Computed values

With DFT-r2SCAN, we obtain for As on Si's site next to a vacancy of Si in 4H-SiC (space group P63mc) (on the hexagonal site of Si and the quasi-cubic site of Si, net spin 3 μB at charge 0 and 2 μB at charge -1, in a metastable form at charge -1) (remark: the same atoms are lower as another defect; the spin is unsure; such values missed their lab check) a free-to-bound emission linewidth at 0 K (electron capture in charge state 0) of 0.32 eV and an emission linewidth at 0 K for hole capture by the -1 charge state of 0.34 eV.
With DD-r²SCAN, we obtain for a Zn<sub>Si</sub>-F<sub>i</sub> pair in Si (total magnetic moment 1 μB for q = 0 and 0 μB for q = -1) (remark: such values missed their lab check) a free-to-bound emission linewidth at 0 K (electron capture in charge state 0) of 0.16 eV and an emission linewidth at 0 K for hole capture by the -1 charge state of 0.11 eV.
Calculations on a B<sub>Si</sub>-C<sub>N</sub> pair in beta-Si<sub>3</sub>N<sub>4</sub> (space group P6<sub>3</sub>/m) (N site, CN = 3 (Si), d<sub>avg</sub> = 1.73 Å, M = 1 μB (q = +1), 0 μB (q = 0)) with HISS (remark: such values missed their lab check) yield a free-to-bound emission linewidth at 0 K (electron capture in charge state +1) of 0.49 eV.
Calculations on a Zn<sub>Ga</sub>-V<sub>Ga</sub> pair in GaN (spin magnetic moments of 0 and 1 μB in charge states 0 and -1, respectively, metastable in charge state -1) with HISS (remark: the same atoms are lower as another defect; such values missed their lab check) yield an emission linewidth at 0 K for hole capture by the -1 charge state of 0.53 eV.
Calculations on a Ca<sub>Ga</sub>-V<sub>O</sub> pair in β-Ga<sub>2</sub>O<sub>3</sub> (space group C2/m) (O site with 3 Ga neighbours at a mean 1.91 Å and Ga site with 6 O neighbours at a mean 2.00 Å, magnetic moment 1 μ_B at q = 0 and 0 μ_B at q = -1, metastable configuration at q = -1) with DD-r²SCAN (remark: one charge is never the lowest (negative U); the host also self-traps holes; such values missed their lab check) yield an emission linewidth at 0 K for hole capture by the -1 charge state of 0.54 eV.
Calculations on a Be<sub>Al</sub>-V<sub>N</sub> pair in AlN (total magnetic moment 1 μB for q = +1 and 0 μB for q = 0) with DFT-HSE06 (remark: such values missed their lab check) yield a free-to-bound emission linewidth at 0 K (electron capture in charge state +1) of 0.57 eV.
Calculations on a Ga<sub>Zn</sub>-V<sub>Zn</sub> pair in ZnO (total magnetic moment 2 μB for q = +1 and 1 μB for q = 0) with DFT-r2SCAN (remark: less sure for a partly filled level; one charge would lose its carrier to a band; such values missed their lab check) yield a free-to-bound emission linewidth at 0 K (electron capture in charge state +1) of 0.29 eV.
With HISS, we obtain for a C<sub>O</sub>-La<sub>Hf</sub> pair in monoclinic HfO<sub>2</sub> (space group P2<sub>1</sub>/c) (3-fold Hf-coordinated O site, mean distance 2.08 Å, total magnetic moment 2 μB for q = +1 and 1 μB for q = 0, metastable configuration for q = 0) (remark: it has rearranged away from the named sites; one charge is never the lowest (negative U); the host also self-traps holes; such values missed their lab check) an emission linewidth at 0 K for hole capture by the 0 charge state of 0.55 eV.
Calculations on the Ti<sub>W</sub> defect in 2H-WS<sub>2</sub> (total magnetic moment 0 μB for q = 0 and 1 μB for q = -1) with DD-r²SCAN (remark: such values missed their lab check) yield a free-to-bound emission linewidth at 0 K (electron capture in charge state 0) of 0.02 eV and an emission linewidth at 0 K for hole capture by the -1 charge state of 0.02 eV.
With DD-r²SCAN, we obtain for the N<sub>O</sub> defect in MgO (total magnetic moment 1 μB for q = +4 and 0 μB for q = +3) (remark: it has rearranged away from the named sites; an unsure charge correction; such values missed their lab check) a free-to-bound emission linewidth at 0 K (electron capture in charge state +4) of 0.86 eV.
With DD-r²SCAN, we obtain for Pt on Al's site in alpha-Al2O3 (space group R-3c) (net spin 1 μB at charge +2 and 0 μB at charge +1) (remark: such values missed their lab check) a free-to-bound emission linewidth at 0 K (electron capture in charge state +2) of 0.73 eV.
With DD-r²SCAN, we obtain for the Ru<sub>Ti</sub> defect in rutile TiO<sub>2</sub> (total magnetic moment 1 μB for q = -1 and 0 μB for q = -2) (remark: depends on the cell's size; the host also self-traps holes; such values missed their lab check) an emission linewidth at 0 K for hole capture by the -2 charge state of 0.44 eV.
Calculations on Ta on Cd's site in zinc-blende CdTe (space group F-43m) (net spin 0 μB at charge +3 and 1 μB at charge +2) with DFT-HSE06 (remark: such values missed their lab check) yield a free-to-bound emission linewidth at 0 K (electron capture in charge state +3) of 0.15 eV.
Calculations on the Ti<sub>Si</sub> defect in sinoite (Si<sub>2</sub>N<sub>2</sub>O) (total magnetic moment 0 μB for q = 0 and 1 μB for q = -1) with DD-r²SCAN (remark: such values missed their lab check) yield a free-to-bound emission linewidth at 0 K (electron capture in charge state 0) of 0.62 eV and an emission linewidth at 0 K for hole capture by the -1 charge state of 0.62 eV.
With DFT-r2SCAN, we obtain for Al on As's site in zinc-blende AlAs (space group F-43m) (net spin 0 μB at charge +4 and 1 μB at charge +3) (remark: one charge is never the lowest (negative U); one charge would lose its carrier to a band; such values missed their lab check) a free-to-bound emission linewidth at 0 K (electron capture in charge state +4) of 0.20 eV.
With HISS, we obtain for interstitial N in zinc-blende GaAs (space group F-43m) (net spin 1 μB at charge 0 and 0 μB at charge -1) (remark: such values missed their lab check) a free-to-bound emission linewidth at 0 K (electron capture in charge state 0) of 0.08 eV and an emission linewidth at 0 K for hole capture by the -1 charge state of 0.16 eV.